## willemite-II silicon nitride
PW91 results
relative energy E_rel (reference: P63/m structure): 82.97 meV atom⁻¹